Simulation summary

V_O with added F near the a-Al2O3/a-In3GaZn2O8 interface, a-In3GaZn2O8 side of interface 2, d = 6.7 Å | r²SCAN (remark: one site in one model; the defect moves or rebonds away from this site; a lower structure may be missing; includes a wider rearrangement of the stack; its depth differs with its charge; not checked against measurements) | F binding energy with EF at the valence band edge of a-In3GaZn2O8 (free-atom reference, positive = bound): 3.06 eV | fluorine binding energy (positive when bound, relative to the free atom) for a midgap Fermi level in amorphous In3GaZn2O8: 3.65 eV | E_bind of F (isolated-atom reference, positive = stable against loss of the atom), EF at the amorphous In3GaZn2O8 CBM: 4.24 eV
oxygen vacancy with an added fluorine atom near the interface of amorphous Al2O3 deposited on β-Ga2O3(-201), site 3.3 Å deep in the β-Ga2O3 layer from interface 1 | HISS (remark: one site in one model; not checked against measurements) | dissociation energy for release of a free F atom, defect charge q = +1 in both initial and final states: 6.52 eV | binding energy (positive if bound) relative to a free F atom (Fermi level at the VBM of β-Ga2O3): 2.61 eV | binding energy (positive if bound) relative to a free F atom (Fermi level at mid-gap of β-Ga2O3): 5.28 eV | binding energy (positive if bound) relative to a free F atom (Fermi level at the CBM of β-Ga2O3): 4.77 eV
V_O with added F near the a-HfO2/a-SiO2 interface, a-SiO2 side of interface 1, d = 1.5 Å | HSE (remark: one site in one model; not checked against measurements) | dissociation energy for release of a free F atom, defect charge q = +1 in both initial and final states: 6.74 eV | dissociation energy for release of a free F atom, defect charge q = 0 in both initial and final states: 4.85 eV | F binding energy with EF at the valence band edge of a-HfO2 (free-atom reference, positive = bound): 2.85 eV | fluorine binding energy (positive when bound, relative to the free atom) for a midgap Fermi level in amorphous HfO2: 5.62 eV | E_bind of F (isolated-atom reference, positive = stable against loss of the atom), EF at the amorphous HfO2 CBM: 5.74 eV
C on Si's site with added F near the interface of nitrided SiO2 on the polar faces of 4H-SiC, 5.8 Å into 4H-SiC from interface 1, Si face (0001) of 4H-SiC against nitrided SiO2 | HSE (remark: one site in one model; not checked against measurements) | dissociation energy for release of a free F atom, defect charge q = +1 in both initial and final states: 1.50 eV | dissociation energy for release of a free F atom, defect charge q = 0 in both initial and final states: -0.64 eV | dissociation energy for release of a free F atom, defect charge q = -1 in both initial and final states: 1.20 eV | binding energy relative to an isolated F atom (positive if bound) with the Fermi level at the 4H-SiC valence band maximum: 1.40 eV | energy cost of removing the bound F as a free atom with EF at mid-gap of 4H-SiC: -0.17 eV | binding energy with respect to free atomic fluorine for a Fermi level at the 4H-SiC conduction-band edge (positive means favourable): 0.85 eV
an N dangling bond (backed by three Ga) with added F near the interface of SiO2 on the polar faces of GaN, 1.1 Å into the GaN from interface 2, the N face, (000-1), of GaN against SiO2 | HSE (remark: one site in one model; the site was built around H, so may be tight; a lower structure may be missing; the passivant doesn't stay bonded at the defect; the defect moves or rebonds away from this site; not checked against measurements) | dissociation energy for release of a free F atom, defect charge q = -1 in both initial and final states: 1.74 eV | binding energy relative to an isolated F atom with the Fermi level at the conduction band minimum of GaN (positive = bound): 2.71 eV
V_O with added F near the a-ZrO2/a-Al2O3 interface, a-ZrO2 side of interface 1, d = 1.8 Å | HSE (remark: one site in one model; not checked against measurements) | dissociation energy for release of a free F atom, defect charge q = +1 in both initial and final states: 6.33 eV | E_bind of F (isolated-atom reference, positive = stable against loss of the atom), EF at the amorphous ZrO2 CBM: 5.82 eV
V_O with added F near the a-HfO2/a-Al2O3 interface, a-Al2O3 side of interface 1, d = 0.9 Å | HSE (remark: one site in one model; not checked against measurements) | dissociation energy for release of a free F atom, defect charge q = +1 in both initial and final states: 7.38 eV | E_bind of F (isolated-atom reference, positive = stable against loss of the atom), EF at the amorphous HfO2 CBM: 5.19 eV
Si_2Ge≡Ge• dangling bond with added F, near the SiO2/relaxed Si0.5Ge0.5(001) interface, located in Si0.5Ge0.5, interface 2 at a distance of 0.6 Å | HISS (remark: one site in one model; the site was built around H, so may be tight; a lower structure may be missing; not checked against measurements) | dissociation energy for release of a free F atom, defect charge q = 0 in both initial and final states: 4.67 eV | E_bind(F) (relative to the isolated atom, εF at the VBM of Si0.5Ge0.5, positive if exothermic): 4.67 eV | binding energy with respect to free atomic fluorine for a mid-gap Fermi level in Si0.5Ge0.5 (positive means favourable): 4.67 eV | binding energy relative to an isolated F atom with the Fermi level at the conduction band minimum of Si0.5Ge0.5 (positive = bound): 4.28 eV
Si dangling bond (backed by three O) after F addition, near the SiO2/Si(110) interface (model 2), a-SiO2 side of interface 1, d = 3.5 Å | HISS (remark: one site in one model; the site was built around H, so may be tight; a lower structure may be missing; not checked against measurements) | dissociation energy for release of a free F atom, defect charge q = 0 in both initial and final states: 6.77 eV | fluorine binding energy referenced to the free atom for a Fermi level at the silicon valence band edge (positive when bound): 5.87 eV | E_bind (isolated F atom reference, EF = EV + Eg/2 of Si, > 0 if bound): 6.58 eV | F detachment energy to a free atom (electron chemical potential at the Si conduction band bottom, positive if bound): 6.77 eV
nitrogen dangling bond (two silicon neighbors) with added fluorine close to the interface between Si3N4 and (001) silicon, a-Si3N4 side of interface 1, d = 4.4 Å | HISS (remark: one site in one model; the site was built around H, so may be tight; a lower structure may be missing; not checked against measurements) | dissociation energy for release of a free F atom, defect charge q = 0 in both initial and final states: 2.23 eV | fluorine binding energy referenced to the free atom for a Fermi level at the silicon valence band edge (positive when bound): 2.23 eV | E_bind (isolated F atom reference, EF = EV + Eg/2 of Si, > 0 if bound): 1.63 eV | F detachment energy to a free atom (electron chemical potential at the Si conduction band bottom, positive if bound): 0.92 eV
•N≡Si2Ga dangling bond with an added F, near the interface of Si3N4 on polar-face Al0.25Ga0.75N, a-Si3N4, 1.4 Å from interface 1 on metal-polar Al0.25Ga0.75N(0001) | r²SCAN (remark: one site in one model; the site was built around H, so may be tight; a lower structure may be missing; the passivant doesn't stay bonded at the defect; the defect moves or rebonds away from this site; not checked against measurements) | dissociation energy for release of a free F atom, defect charge q = -1 in both initial and final states: 2.19 eV | binding energy with respect to free atomic fluorine for a mid-gap Fermi level in Al0.25Ga0.75N (positive means favourable): 2.19 eV | binding energy relative to an isolated F atom with the Fermi level at the conduction band minimum of Al0.25Ga0.75N (positive = bound): 2.87 eV